Within PBEsol on HSE06 geometries, O on P's site next to Si on Ga's site in zinc-blende GaP (F-43m) (charge +1, spin 1/2, about Cs symmetry, nucleus: P with 4 Ga at 2.33 to 2.38 Å, 2.33 Å from the atom with the most spin, mean of 2 alike) (remark: this charge is never the stable one) is found to have a net spin within the atom's Voronoi cell of 0.033 electrons.

(Nb, N) co-substituted perovskite SrZrO3 (1 Nb on Zr sites and 1 N on O sites per 8 formula units) (most stable configuration found, fully relaxed, P1 symmetry, pseudocubic a ≤ b ≤ c, clamped single-domain values at 0 K) was studied in LDA (remark: the same calculation in r2SCAN+rVV10 missed its lab check; the cell is polar, so this may be a frozen ferroelectric's response), where its lowest principal static dielectric constant equals 32.3, its middle eigenvalue of the static dielectric tensor equals 36.2 and its static dielectric constant ε_s (largest principal component) equals 40.8.

The reaction O-H* + HfCl4 → O-HfCl3* + HCl (first ligand exchange) on chlorinated α-Al2O3(0001) (terminal Cl density 5.1 nm⁻², bridging OH density 5.1 nm⁻²) (cell area 1.37 nm²) was studied in rev-vdW-DF2//r2SCAN+rVV10 (remark: not checked against measurements), where its pre-reaction adsorption energy (negative = energetically favorable) equals -0.29 eV, its overall reaction energy ΔE (isolated reactants → isolated products) equals 1.32 eV, its reaction energy ΔE at the best site sampled, with reactants and products at infinite separation equals 0.91 eV and its reaction energy ΔE_r before product desorption, referenced to the separated reactants equals 1.58 eV.

Within r2SCAN+rVV10, wurtzite Al0.67Sc0.33N with Ca on 8.33% of the cation sites and Ti on 8.33% of the cation sites (stress-free, one quasi-random Al24Sc16Ti4Ca4N48 cell) is found to have an average Bader charge of Al of 2.49 e, an average Bader charge of Sc of 1.88 e, an average Bader charge of Ti of 2.02 e, an average Bader charge of Ca of 1.43 e and an average Bader charge of N of -2.16 e.